C₈H₄N₂S₂ [#14], pressure: 2 GPa / r2SCAN+D3(BJ) (remark: doubtful) / mean electron mass 3.93 electron masses
Hg3 Pt3 Sc2 Zr1 [#38] / vdW-DF3-opt1 / density of states within about 0.2 eV of the Fermi level 0.749 states/eV per atom